Compound & Space group & Case & Functional & Remark & Result & experimental value \\
\hline
gas-phase oxygen transfer Ir(acac)(cod) + N2O → IrO(acac)(cod) + N2 & - & acac: acetylacetonate, cod: 1,5-cyclooctadiene & ωB97X-D3(BJ) & - & entropy change of the reaction at 298 K and 1 bar 31.8 J/(mol K); ZPE contribution to the enthalpy of reaction -9.2 kJ/mol & - \\
amorphous SiO2 with 4.1 OH per nm² & - & C atom (in C11H24N3Zr; bonded to 3 H and N; C-N 1.47 Å; one of 4 alike) of reacted ZrCp(NMe2)3 (turned into C11H24N3Zr (with H from the slab, on O)), coverage 0.69 per nm² & HSE06 ΔSCF on r2SCAN+rVV10 geometries & not checked against measurements; one small patch, and a learned potential made the glass; the surface is metastable, as it has a lower form; other products may be lower & C 1s CLS w.r.t. C coordinated to 3 H and 1 N in the free CpZr(NMe2)3 molecule -0.01 eV & - \\
initially bare Mo(211), after adsorbing 4.1 S per nm² & - & 0.97 nm² cell & rev-vdW-DF2//r2SCAN+rVV10 & r2SCAN+rVV10 missed its lab check on level shifts; r2SCAN+rVV10's magnetism here may be an artefact & work function 4.46 eV; Φ(modified) − Φ(unmodified) 0.11 eV & - \\
solid Cr(C7H5N)2 (C7H5N has SMILES N#Cc1ccccc1) & - & molecular crystal, space group P21/c, 4 formula units per primitive cell & rev-vdW-DF2 & this method missed its lab check on differences between like compounds & ΔZPVE (solid → vapor) -4.0 kJ/mol & - \\
a Si vacancy near the interface of SiO2 on Si(001) (model 3) & - & 4.9 Å into the Si from interface 1, at a site bonded to 4 Si & HSE06 hybrid DFT & one site in one model & net spin magnetic moment in charge state -1 1 μ_B; minimum silicon–silicon separation across the vacancy in the -1 charge state 2.60 Å; Hirshfeld spin moment of the Si atom carrying the most spin, charge state -1 0.42 μ_B & - \\
gaseous Sb(OMe)2 & - & name: dimethoxoantimony & binary-encounter-Bethe (BEB) theory on G0W0 levels//ωB97X-D3(BJ) & not checked against measurements & electron kinetic energy at the ionisation cross-section peak (E$_{peak}$) 74 eV & - \\
Zr$_{2}$Al$_{2}$O$_{7}$ glass & - & one Kr atom, at one supercell's bottleneck, with a closest Kr–O contact of 2.47 Å and its centre 1.89 Å from the nearest atom of the empty host & r2SCAN+rVV10 & a learned potential made the glass; bonds of the glass change; a lower path may be missing & hop distance over the barrier 0.7 Å; greatest start-to-end displacement of an atom of the glass matrix in the activated hop 2.4 Å; E$_{m}$ of that single hop from its higher-energy site (coarser settings) 1.12 eV; single-jump E$_{a}$ from the more stable side (coarser settings) 1.46 eV & - \\
amorphous indium gallium zinc oxide with an atomic ratio of In:Ga:Zn = 4:1:1 & - & O atom (bonded to 2 In, 1 Ga and 1 Zn; 2.99 Å from the defect) at an O vacancy holding one H (charge -1; as H on metal; the missing O was bonded to 1 In and 2 Ga; nearest metals Ga at 1.6 Å, In at 1.7 Å, Ga at 2.1 Å, In at 3.5 Å and In at 3.6 Å) & r2SCAN meta-GGA & such values missed their lab check; a learned potential made the glass; it may ionize in a larger cell; metals trap two of the electrons, and in HSE06 such forms are almost never as stable as charge +1 & ¹⁷O quadrupolar coupling constant C_Q 2.62 MHz; quadrupolar asymmetry parameter η$_{Q}$ 0.84 & - \\
TiN(001)/a-HfO$_{2}$/TiN(001) stack with an interstitial F & - & located in the electrode at a distance of 2.2 Å from interface #1, areal concentration 8.6×10¹³ cm⁻² & LAK & one site in one model; the defect moves or rebonds away from this site; only metastable here; another form of the defect shifts it differently; only its sign was checked against measurements & change in the barrier to electrons at the gate electrode (positive when the effective work function goes up) 0.01 eV & - \\
InGaZnO$_{4}$ in a low-density amorphous state at 5.24 g/cm³ & - & Zn atom (bonded to 4 O; 3.40 Å from the defect) at interstitial H (charge +1; as a hydroxyl; nearest metals Ga at 2.4 Å, In at 2.6 Å, Zn at 2.7 Å, Ga at 2.9 Å and Zn at 3.4 Å) & r2SCAN meta-GGA & such values missed their lab check; a learned potential made the glass & ⁶⁷Zn C_Q 19.3 MHz; quadrupolar asymmetry parameter η$_{Q}$ 0.44 & - \\
reaction Rh(hfac)(CO)2* → Rh(hfac)(CO)* + CO* on Rh(111) precovered with 5.7 CO per nm² & - & 1.57 nm² cell, hfac: hexafluoroacetylacetonate & harmonic transition-state theory on optB88-vdW//rev-vdW-DF2 & the same calculation in rev-vdW-DF2 missed its lab check on clean surfaces' barriers; may be too fast, as any rise to the separated fragments isn't counted & log10 of the forward rate constant in s⁻¹ at 200 °C 10.7; log10 of the forward rate constant in s⁻¹ at 300 °C 11.2; log10 of the forward rate constant in s⁻¹ at 400 °C 11.5; log10(reaction probability per collision from the gas) at 300 °C, site blocking by the layer ignored 0.0 & - \\
hydroxylated ($\bar{1}$11) surface of monoclinic HfO$_{2}$ with 2.3 terminal OH/nm² and 2.3 bridging OH/nm² & - & band of the O-H stretch of hydrogen-bonded OH bonded to two Hf (the higher in wavenumber of 2 such; one mode per cell) at the reacting site after the step O-H* + MoF6 → O-MoF5* + HF, lateral cell size 1.3 nm² & rev-vdW-DF2 & such values missed their lab check in r2SCAN+rVV10; other bonds also changed, which the equation doesn't show; the product may have lower forms & harmonic frequency ω 3584 cm⁻¹ & - \\
zinc-blende GaP & F-43m & interstitial H next to interstitial H, charge 0, D2d symmetry, local vibrational mode: the 3rd highest of 3, mainly a rattling of the whole H2 molecule & r2SCAN meta-GGA & - & mode kinetic energy fraction on one of the two defect H atoms 0.48; mode kinetic energy fraction on the second of the defect's two H atoms 0.48; angle between ⟨100⟩ and the displacement of the other of the two H atoms in the defect 1 deg & - \\
polar orthorhombic (Pca21) HfO2 with La on 6.25% of the cation sites and compensating vacancies on 1.56% of the O sites & - & (111) film at -3% biaxial strain, one quasi-random Hf30La2O63 cell, lowest unconstrained path found for polarization reversal in 32 formula units & HSE06 on r2SCAN+rVV10 geometries & not checked against measurements & energy barrier for polarization reversal 27.5 meV per formula unit & - \\
H transfer from adsorbed H$_{2}$O to adsorbed acac, giving Hacac* + OH*, on Cu(111) & - & Hacac: acetylacetone (enol), acac: acetylacetonate & RPBE//rev-vdW-DF2 & a lower minimum lies just before the saddle & barrier height from the separately adsorbed reactants 0.20 eV & - \\
amorphous indium gallium zinc oxide with an atomic ratio of In:Ga:Zn = 2:1:2 & - & mean spectrum of 8 random O atoms, quenched structure 7, no defects, broadening of 1 eV, energy axis shifted so the ZnO peak matches experiment & LAK with a full core hole on r2SCAN geometries & such values missed their lab check; a learned potential made the glass & oxygen K-edge XAS onset (0.25 Mb cross-section threshold) 531.83 eV; O K-edge absorption centroid position in the 528–548 eV window 538.49 eV; X-ray absorption peak energy E$_{p}$ (O K edge, 1st of 2 peaks) 535.0 eV; position of the 2nd of 2 oxygen K-edge absorption peaks 538.7 eV & - \\
CoH(PF$_{3}$)$_{4}$/CoSi(100) adsorption system (Co/Si-terminated, 20.5 Co/nm² preadsorbed) & - & simulation cell of 1.56 nm² in the surface plane & rev-vdW-DF2 & it may split as it lands & shortest bond from adsorbate Co to surface Co 2.72 Å; shortest adsorbate-to-substrate P–Co bond distance 2.39 Å; shortest adsorbate-to-substrate F–Co bond distance 2.15 Å; shortest adsorbate-to-substrate H–Co bond distance 1.64 Å; longest Co–P bond in the adsorbed species 2.16 Å; longest F–P bond in the adsorbed species 1.67 Å & - \\
the aqueous cleavage of the Ge-O bond of Ge(OH)3-OSiH3 (a cluster model of SiGe's oxide) by acid hydrolysis with H3O⁺ & - & 6 further explicit waters, etchant at 1 mol/L, an alternative to the lowest path found, associative path & ωB97M-V/C-PCM//B3LYP-D4 & this method missed its lab check; probably too high, as the hydronium must stay beside the bond & maximum Gibbs energy rise from the reactants or any minimum to a later transition state at 25 °C 50.4 kJ/mol & - \\
Al$_{2}$MgO$_{4}$ spinel & - & Ru interstitial & HSE06 hybrid DFT & a lower state may be missing; less sure for a partly filled d or f shell; the host's gap may be too narrow; this method missed its lab check & charge-state transition level (+3/+2) referenced to the VBM 2.54 eV; charge-state transition level (+3/+2) under the CBM 4.64 eV; charge-state transition level (0/-1) referenced to the VBM 5.55 eV; charge-state transition level (0/-1) under the CBM 1.63 eV; charge-state transition level (-1/-2) referenced to the VBM 6.55 eV; charge-state transition level (-1/-2) under the CBM 0.64 eV & - \\
gaseous SnH2(OH)2 & - & name: dihydridodihydroxotin & binary-encounter-Bethe (BEB) theory on Hartree-Fock orbitals with an ωB97M-V threshold & this method missed its lab check & peak electron-impact total ionization cross section (TICS) 7.66 Å² & - \\
aqueous Ti-O scission with HF as the etching species (Ti(OH)$_{3}$-OTi(OH)$_{3}$ cluster for TiO$_{2}$) & - & microsolvated with 1 extra explicit H₂O, c(etchant) = 1 mol L⁻¹, new group adds to the metal first & ωB97M-V/SMD//B3LYP-D4 & this method missed its lab check; in ωB97M-V/SMD it lies below a neighboring minimum, so is no barrier from that side; includes the metal's uptake of water; the metal may hold too few waters; forms with a further bridge, which can be much lower, were left out & ΔG at 25 °C from the separated reactants to the first transition state (Ti–F bond formation with hydrogen transfer) 11.7 kJ/mol & - \\
β-Ga2O3 (C2/m) with Mn on 4.17% of the Ga sites (1.6×10²¹ cm⁻³) & - & periodic array of neutral dopants, site beside 6 O, at the undoped r2SCAN lattice, site symmetry m, no spin-orbit coupling & r2SCAN meta-GGA & not checked against measurements; another form is close in energy, and other methods may prefer it; other states lie between the host-like edges & calculated ΔE$_{g}$ on doping (host-like band edges) 0.105 eV & - \\
Ta & P4$_{2}$/mnm & H–vacancy complex, lowest-energy Ta site, H coordinated by 4 Ta & RPBE on rescaled r2SCAN geometries & - & E$_{b}$ of interstitial H to the vacancy (no ZPE, E$_{b}$ > 0 for attraction) 0.22 eV; E$_{b}$(H–vacancy) for interstitial H (positive = bound, incl. r²SCAN ZPE) 0.28 eV & - \\
reactant complex of the gas-phase ligand exchange Ir(cod)Cp + AlH3 → IrH(cod) + AlH2Cp & - & singlet; cod: 1,5-cyclooctadiene & PW6B95-D3(BJ)//ωB97X-D3(BJ) & not checked against measurements & H − H(separated reactants) at 298 K -72.7 kJ/mol & - \\
Zn diffusion along the coincidence interface of Cu(111) with bcc Ta(110) & - & 14:10 surface unit cells, twist angle 10.2°, in-plane strain in Ta of 3.1% and -2.7% & DFT (PBEsol) & the same calculation in r2SCAN missed its lab check; an idealized interface & diffusion activation energy along [$\bar{1}$01], including any defect formation 1.77 eV; diffusion activation energy along [1$\bar{2}$1], including any defect formation 1.77 eV; activation energy in the easiest direction minus the bulk value -0.24 eV; effective boundary activation energy with segregation, Q$_{gb}$ + E$_{seg}$, minus the bulk activation energy (lowest-Q direction) -0.30 eV & - \\
half-OH, half-H terminated Ge(100)-(2×1) surface (one of each per dimer, every OH on the same side of the row) with Cl in place of 0.8 OH per nm² & - & lateral cell area of 1.28 nm² & r2SCAN+rVV10 & this method missed its lab check on level shifts & VBM of the upper half of the slab vs. vacuum -5.35 eV; E$_{CBM}$ − E$_{vac}$ for the slab's top half -3.98 eV & - \\
Zn$_{0.67}$Mg$_{0.33}$O in the sodium chloride structure with Na occupying 8.33% of the cation positions and 4.17% of the O positions left vacant to balance the charge & - & σ = 0, single SQS configuration, Zn$_{28}$Mg$_{16}$Na$_{4}$O$_{46}$ & r2SCAN+rVV10 & - & average Bader charge of Zn 1.30 e; average Bader charge of Mg 1.75 e; average Bader charge of Na 0.85 e; average Bader charge of O -1.47 e & - \\
interstitial O near the interface of SiO$_{2}$ on the polar faces of 4H-SiC & - & 5.0 Å from interface 2 on the amorphous SiO$_{2}$ side, C face (000$\bar{1}$) of 4H-SiC, q = 0: 2 Si bonds, q = -2: 2 Si bonds & HSE06 hybrid DFT & one site in one model; includes a wider rearrangement of the stack; the defect moves or rebonds away from this site; not converged with the cell's size; its depth differs with its charge; this method missed its lab check & Hubbard U of the defect level, U_eff, with q = -1 as the middle charge state 0.20 eV & - \\
surface step CpAlH2(a) → CpAlH(a) + H(a) on an IrAl(110) slab terminated by both Al and Ir & - & - & harmonic transition-state theory on rev-vdW-DF2 & this method missed its lab check on barriers; an adsorbate's ring lies on the surface, and has nearly left its metal; the saddle has no imaginary mode on a rigid slab & log10 of the backward rate constant in site⁻¹ s⁻¹ at 300 °C and unit coverages 10.7 & - \\
MoSi2 & I4/mmm & Ga on Mo's site, rich limits set by the pure elements or spontaneous vacancies, ignoring other compounds & r2SCAN meta-GGA & not checked against measurements; may not be converged with the cell's size & Ga impurity formation energy in the Mo-rich limit, referenced to bulk Ga 4.84 eV; Ga impurity formation energy in the Si-rich limit, referenced to bulk Ga 3.43 eV & - \\
Co & P6$_{3}$/mmc & (40$\bar{4}$3) slab, vicinal, unreconstructed, terrace plane: (10$\bar{1}$1), terrace termination: short d$_{12}$, edge termination: lowest PBEsol energy, min. CN: 8 (Co) & LDA on rescaled PBEsol geometries & not checked against measurements & E$_{surf}$ 3.13 J/m2 & Co (phase not stated): mean surface energy = 2.282 J/m² (high temperature, printed temperature unit doubtful) \\
amorphous indium gallium zinc oxide with an atomic ratio of In:Ga:Zn = 3:1:2 & - & O atom (neighbours Zn at 1.97 Å (which has 4 O), In at 2.10 Å (6 O), In at 2.19 Å (4 O), In at 2.42 Å (7 O); 3.58 Å from the defect) at an O vacancy (charge 0; the missing O was bonded to 3 In and 1 Ga; nearest metals In at 1.9 Å, In at 2.1 Å, In at 2.3 Å, Ga at 2.9 Å and Zn at 3.3 Å) & LAK with a full core hole on r2SCAN geometries & such values missed their lab check; a learned potential made the glass & oxygen K-edge absorption threshold shift ΔE relative to the same atom in the absence of the defect 0.31 eV; O K-edge XAS centroid shift vs. the same atom in the defect-free structure 0.21 eV & - \\